First-principles data

Formula & Symmetry & System & Theory & Remark & Result \\
\hline
zircon-type hafnium orthosilicate & - & scandium on the hafnium site (ScHf), net spin 2 μB at charge +1 and 1 μB at charge 0 & DD-r2SCAN & the same atoms are lower as another defect & ΔQ in the one-dimensional configuration coordinate diagram (+1/0) 2.65 amu^½ Å; peak atomic displacement for the +1/0 charge-state pair 0.17 Å \\
single Co interstitial in a-C:H with 36% H content & - & Fermi level at mid-gap & PBEsol on r2SCAN geometries & not checked against measurements; the glass is a bond-switching model; charge or spin leaves the guest in some cells; this method may prefer other sites & minimum-energy charge state q 0.00 e \\
CCCH(O)O(ads) on Ir(100) & - & - & r2SCAN+rVV10//rev-vdW-DF2 & the same calculation in rev-vdW-DF2 missed its lab check & ΔE$_{f}$ (vs. CH$_{4}$(g), H$_{2}$O(g), H$_{2}$(g)) 4.98 eV \\
first transition state in the aqueous cleavage of the Si-H bond of Si(SiH3)(OH)2-H (a cluster model of silicon) by water (helped by NH3) & - & 3 further explicit waters, etchant at 1 mol/L, associative path; at this point: Si-O forms and H transfer & B3LYP-D4/C-PCM & - & length of the Si–H bond to the leaving group 1.484 Å; imaginary-mode frequency ν$_{i}$ (magnitude) 600 cm^-1; d(Si–O) of the forming bond 2.041 Å; angle between the forming bond and the leaving-group bond 84 degrees \\
a-SiO$_{2}$ functionalized with OH at 4.1 groups/nm² & - & C atom (in C8H26N4Zr; bonded to 3 H and N; one of 8 alike) of reacted Zr(NMe2)4 (turned into C8H26N4Zr (with H2 from the slab, on O)), coverage 0.69 per nm² & PBEsol ΔSCF on r2SCAN+rVV10 geometries & not checked against measurements; one small patch, and a learned potential made the glass; the surface is metastable, as it has a lower form; other products may be lower & C 1s core-level binding-energy shift relative to C bonded to 3 H and N in gaseous Zr(NMe2)4, averaged over 8 such atoms 0.47 eV \\
zinc-blende SiGe & F-43m & nickel on the silicon site (NiSi), an ordered alloy, charge -1, spin 1/2, about Cs symmetry, nucleus: Ni with 4 Ge at 2.29 to 2.35 Å, part of the defect and with the most spin & HSE06 & transition-metal guests' couplings missed their lab check; not the lowest state that a search found; not HSE06's ground state; much of the isotropic part may be the PAW potential's error; the orbital term is left out, and may be large & ⁶¹Ni principal hyperfine coupling constant of smallest magnitude 13.9 MHz; nickel-61 hyperfine interaction tensor eigenvalue of second-largest magnitude -36.3 MHz; ⁶¹Ni A-tensor principal value of greatest magnitude 98.3 MHz; ⁶¹Ni core-polarisation contact hyperfine term 76.3 MHz \\
clean platinum (111) surface & - & ordered monolayer of the carboxylic acid C9H18O2 (R-COOH → RCOO* + ½ H2, R = octyl), 5 molecules per nm², 1 per cell & rev-vdW-DF2 & not checked against measurements & energy change per molecule on reaction of the gas with the uncoated surface (negative if energy is released) -0.83 eV; area-normalised energy of reaction between the uncoated substrate and the vapour (negative when exothermic) -4.2 eV/nm²; WF of the uncoated surface 5.99 eV \\
W diffusion along the Σ19 (116)[1-10] symmetric tilt grain boundary in bcc Mo & - & - & r2SCAN & this method missed its lab check & energy difference between substitutional W and the most stable state of W there 0.00 eV; relative energy of the substitutional W–vacancy pair on Mo sites, referenced to the most stable W state there 1.06 eV; relative energy of the W interstitial or interstitialcy, referenced to the most stable W state there 0.42 eV \\
bixbyite In2O3 & Ia-3 & Ge on In's site next to Mg on In's site, charge +1, spin 1/2, on the In site with 6 O at a mean 2.18 Å and the In site with 6 O at a mean 2.19 Å, about C1 symmetry, nucleus: In with 6 O at 2.14 to 2.27 Å, 4.59 Å from the atom with the most spin & DD-PBE0 on HSE06 geometries & a lower, rearranged state exists & NQCC of ¹¹⁵In 108 MHz; spin density integrated over the atom's Voronoi cell 0.001 electrons \\
W-doped MgZnO$_{2}$ (Pmc2₁) with 3.12% of the Mg sites replaced by W (6.6×10²⁰ cm⁻³) & - & ordered alloy, periodic array of neutral dopants, at the undoped r2SCAN lattice, site symmetry m, no spin-orbit coupling & r2SCAN & not checked against measurements; another form is close in energy, and other methods may prefer it & rigid-band E$_{F}$ − E$_{CBM}$ of the pure host at equal electron concentration 0.752 eV; Fermi-level density of states N(E$_{F}$) for the same number of electrons in rigid host bands 1.6e+21 per eV per cm³ \\
polar orthorhombic (Pca21) Hf0.5Zr0.5O2 with Lu on 6.25% of the cation sites and compensating vacancies on 1.56% of the O sites & - & (001) film at +2% biaxial strain, one quasi-random Hf15Zr15Lu2O63 cell, lowest unconstrained path found for polarization reversal in 32 formula units & LDA & not checked against measurements; the path passes a structure below both polar states & switching barrier E$_{b}$ 17.1 meV per formula unit \\
diffusion of the pair of substitutional S and a vacancy on Si sites along the coincidence interface of tetragonal MoSi2(110) with N-terminated WC-type TaN(0001) & - & matched at 4:9 surface cells, rotated by 0.1°, TaN strained by 2.8% and 2.5% & PBEsol & the same calculation in r2SCAN missed its lab check; an idealized interface & diffusion barrier along [-111] 2.20 eV; in-plane migration barrier perpendicular to [-111] 2.20 eV; minimum migration barrier over directions, relative to the bulk value 1.08 eV; migration barrier in the easiest direction minus the bulk's, plus the segregation energy -0.11 eV \\
niobium monocarbide & Fm-3m & vacancy-mediated gallium diffusion, on Nb's site, paired with a vacancy of Nb & optB86b-vdW on r2SCAN geometries & the same calculation in r2SCAN missed its lab check & activation energy for diffusion with a frozen-in vacancy concentration 4.40 eV \\
single Ir impurity atom in densified SiO$_{2}$ glass & - & charge 0, mean over cells & r2SCAN & not checked against measurements; the glass is a bond-switching model & barrier for 10 Å migration out of its deepest site 2.04 eV \\
monoclinic zirconium dioxide & - & strontium-carbon pair (SrZr–CO), charge +1, spin 1/2, on the O site with 3 Zr at a mean 2.09 Å, about C1 symmetry, nucleus: Zr with 7 O at 2.02 to 2.42 Å and 1 C at 2.77 Å, 2.77 Å from the atom with the most spin & PBEsol on HSE06 geometries & this charge is never the stable one; the isotropic part lacks core polarization & b(⁹¹Zr) (axial hf coupling, A∥ = a + 2b) -1.80 MHz \\
protonolysis reaction TiBr$_{4}$ + CH$_{3}$C(O)OH → Ti(CH$_{3}$C(O)O)Br$_{3}$ + HBr in the gas phase & - & - & ωB97X-D3(BJ) & - & d(Ti–O) of the new bond in the first product 1.99 Å; Mayer bond index for the Ti-O bond formed in the first product 1.26; Hirshfeld stockholder charge on the first product's titanium atom 0.39 e; d(H–Br) of the new bond in the second product 1.42 Å; Mayer bond index for the H-Br bond formed in the second product 0.99 \\
Rh & Fm-3m & in shear on (110) along [1-10], other stresses relaxed & r2SCAN & run without spin, though a magnetic state lies lower at the highest stress & relative volume change at 1.4% shear strain 0.0 %; relative volume change at 3.5% shear strain 0.1 %; relative volume change at 7% shear strain 0.2 %; relative volume change at 10.5% shear strain 0.5 %; relative volume change at 14% shear strain 0.8 % \\
polar o-ZrO$_{2}$ with 12.5% of the cations replaced by Ti & - & (001) film at 0% biaxial strain, one quasi-random Zr28Ti4O64 cell, uniform polarization reversal with the polar and spacer layers swapping roles & PBEsol & not checked against measurements & switching barrier E$_{b}$ 32.1 meV per formula unit; energy difference between the reversed and initial states at fixed dopant positions -0.2 meV per formula unit; spontaneous polarization P$_{s}$ (half the switched charge along c) 52.0 μC/cm2 \\
pristine Ru(0001) & - & one impact of a neutral 5 eV H atom, incident along the normal, on a line that passes 0.77 Å from Ru at the top and 1.30 Å from Ru 2.0 Å below the top, slab at 0 K & r2SCAN molecular dynamics & one trajectory, not a mean; leaves out the loss to the electrons, which may be larger & max. H depth relative to the highest host atom (positive below, negative above) -0.60 Å; minimum projectile–Ru distance along the trajectory 1.11 Å; maximum recoil energy of any Ru target atom 0.10 eV \\
a-InGaZnO (In:Ga:Zn = 5:1:6) & - & O atom (neighbours Zn at 1.90 Å (which has 3 O), Zn at 1.95 Å (4 O), Zn at 1.98 Å (4 O), Zn at 2.09 Å (4 O); 2.61 Å from the defect) at an O vacancy (charge +2; the missing O was bonded to 2 In and 2 Zn; nearest metals Zn at 2.1 Å, In at 2.2 Å, In at 2.6 Å, Zn at 2.8 Å and Zn at 3.1 Å), 1 eV broadening, energy scale calibrated to ZnO's measured peak & r2SCAN with half a core hole & not checked against measurements; a learned potential made the glass & O K-edge XAS peak cross-section (1st of 2 peaks) 1.15 Mb; σ$_{abs}$ at O K-edge peak 2 of 2 1.00 Mb \\
HfO2 & Pca21 & Y on Hf's site next to interstitial H, charge -1, spin 1/2, about C1 symmetry, nucleus: H with 1 O at 1.53 Å, 2 Hf at 2.18 to 2.39 Å and 1 Y at 2.39 Å, part of the defect and with the most spin & PBEsol on HSE06 geometries & this charge is never the stable one; the electron may be partly the host's own & isotropic ¹H HFCC a$_{iso}$ 682 MHz; T(¹H) (A∥ = A$_{iso}$ + 2T) 7.35 MHz; spin density integrated over the atom's Voronoi cell 0.430 electrons \\
inward fluorine diffusion at NiAl(100) (Al-terminated) & - & the most weakly bound atom of an adsorbed layer of 4.5 F atoms/nm² (3 per cell), with the others left on the surface, from its most stable site on the surface to that up to 2.15 Å deep & r2SCAN+rVV10 + harmonic transition-state theory on rescaled rev-vdW-DF2 geometries and vibrations & not checked against measurements; metastable, as a structure with another adatom moved lies lower; the saddle leads to a state with another adatom moved & log10 k (k in s⁻¹) at 200 °C -38.0; log10 k (k in s⁻¹) at 300 °C -29.1; log10 k (k in s⁻¹) at 400 °C -22.9 \\
wurtzite gallium(III) nitride & - & beryllium-beryllium pair (Be$_{\mathrm{i}}$–Be$_{\mathrm{Ga}}$), charge +1, Cs symmetry, local vibrational mode: the 2nd highest of 10 & RPBE at r2SCAN's lattice & - & harmonic vibrational frequency 812 cm^-1 \\
underdense amorphous InGaZnO$_{4}$ of density 4.75 g/cm³ & - & metal atom (of those within 4 Å) whose 1s level changes most at an O vacancy (charge +2) & r2SCAN & such values missed their lab check, which had only other elements; a learned potential made the glass; some sites aren't minima in HSE06; some sites include a lasting rearrangement of the glass & average absolute ¹¹⁵In quadrupole coupling constant C_Q over 14 sites occupied by In 333 MHz; unsigned quadrupolar coupling C_Q of the ¹¹⁵In nucleus, lowest value among 14 sites where the species is In 174 MHz; max. absolute ¹¹⁵In QCC (C_Q, 14 In sites) 610 MHz; 1σ variation over 14 In sites in the unsigned ¹¹⁵In NMR quadrupolar coupling C_Q 117 MHz; mean abs(C_Q) of ¹¹⁵In bonded to 5 O (4 sites) 221 MHz \\
Mo at the Σ3(112)[1-10] symmetric tilt GB in fcc Cu & - & substituting for Cu, 3.19 solute atoms per nm² & PBEsol + Landauer transport & the same calculation in r2SCAN missed its lab check on pure metals' clean boundaries; what a magnetic solute adds depends strongly on the functional; the functionals differ on the solute's moment; may not be converged; its magnetic state is unsure & specific resistance of the spin-up channel 2.20 fΩ m²; spin-down specific resistance 2.20 fΩ m² \\
the reaction Ru(chd)(CO)3(g) + Al(C2H5)3(g) → RuAl(s) + chd(g) + 3 C2H4(g) + 3 CO(g) + 3/2 H2(g) & - & chd: 1,3-cyclohexadiene & RPBE//rev-vdW-DF2 & this method missed its lab check, putting depositions too far uphill & ΔE$_{el}$ for the reaction 3.48 eV; Gibbs reaction energy at 200 °C, all gases at 1 bar each -1.36 eV; Gibbs reaction energy at 300 °C, all gases at 1 bar each -2.23 eV; Gibbs reaction energy at 400 °C, all gases at 1 bar each -3.10 eV \\
initially bare GaAs(110), after adsorbing 4.4 HBr per nm² & - & 1.35 nm² cell & r2SCAN+rVV10 & - & mean Bader charge per added hydrogen atom bonded to 1 As -0.14 e; d(H-As), mean for added H bonded to 1 As 1.503 Å \\
(100)-oriented Si (2×1 reconstruction, starting termination of one H per dimer atom, subsequent HF uptake of 3.4 nm⁻²) & - & recoil ejection of F from the surface, kick along the outward normal to the F atom, which has 1 F-Si bond to the surface and is outermost, 1.18 nm² cell at 0 K, one trajectory after a recoil of 5.929 eV & r2SCAN molecular dynamics & may be off, as the trajectory didn't conserve energy well & potential energy gain after 7.23 fs 1.32 eV; potential energy gain after 15.85 fs 2.77 eV; potential energy gain after 29.35 fs 3.63 eV; potential energy gain after 113.35 fs 4.56 eV \\
gas-phase dissociative ionization e⁻ + CoCp(py) → CoCp⁺ + pyridine + 2 e⁻ & - & py: pyridine & B2GP-PLYP-D3(BJ)//ωB97X-D3(BJ) & not checked against measurements & thermodynamic energy threshold E$_{thr}$ at 0 K 8.64 eV \\
the aqueous cleavage of the Zn-S bond of Zn(OH)(H2O)2-SH (a cluster model of ZnS) by acid hydrolysis with H3O⁺ & - & 3 further explicit waters, etchant at 1 mol/L, hydrolysis & LC-ωPBE-D3(BJ)/SMD//B3LYP-D4 & this method missed its lab check; includes the metal's uptake of water; the metal may hold too few waters & free energy of the pre-reaction complex with respect to the isolated reactants at 25 °C -39.4 kJ/mol; ΔG‡ (Zn–S cleavage, 25 °C, vs. separated reactants) 25.6 kJ/mol; Gibbs free energy of the product complex relative to the separated reactants at 25 °C 4.4 kJ/mol \\
amorphous Ga-Zn-O with Ga:Zn = 2:1 & - & O atom (bonded to 1 Ga and 2 Zn; 3.45 Å from the defect) at an O vacancy with one H 3.5 Å away (charge -1; as H on metal; the missing O was bonded to 2 Ga and 1 Zn; the metals nearest to the vacant site are Ga at 1.3 Å, Ga at 1.8 Å, Zn at 2.1 Å, Ga at 3.2 Å and Ga at 3.5 Å) & LAK on r2SCAN geometries & such values missed their lab check; a learned potential made the glass; metals trap two of the electrons; the sign means little, as η is near 1 & ¹⁷O NMR quadrupolar coupling parameter C_Q -3.70 MHz \\
β-Ga$_{2}$O$_{3}$ (C2/m) containing As_Ga defects at 6.3×10²⁰ cm⁻³ (1.67% of all Ga sites) & - & periodic array of neutral dopants, site beside 6 O, at the undoped r2SCAN lattice, site symmetry m, no spin-orbit coupling & TASK on r2SCAN geometries & not checked against measurements; another form is close in energy, and other methods may prefer it; other states lie between the host-like edges & calculated E$_{LUMO}$ − E$_{HOMO}$ of the doped cell over the sampled k-points 2.393 eV \\